| formula | space group | case | theory | remark | highest zone-center phonon frequency [cm-1] |
|---|---|---|---|---|---|
| PtSe2I6 | P-1 | - | rev-vdW-DF2 | without LO-TO splitting | 212 |
| MnFe₂Ni | #139 | (001)-plane biaxial strain: +1% | r2SCAN | doubtful: it relaxed to a cell whose proportions differ from the given one's by over 8%; without LO-TO splitting | 302 |
| LuIn2Al | P4/mmm | - | PBEsol | without LO-TO splitting | 215 |
| Ti₂InS | #160 | - | r2SCAN | without LO-TO splitting | 406 |
| BaSrCuAs₂ | #36 | +4.5% shear deformation between [001] and [010] | r2SCAN | doubtful: it relaxed to a cell whose proportions differ from the given one's by over 8%; without LO-TO splitting | 228 |
| MnAlSi | I4/mmm | - | PBEsol | without LO-TO splitting | 469 |
| MgZr3N | Pm-3m | - | PBEsol | without LO-TO splitting | 542 |
| ordered Hf₀.₅Zr₀.₅S₁.₅Te₀.₅ | #156 | - | r2SCAN+rVV10 | without LO-TO splitting | 325 |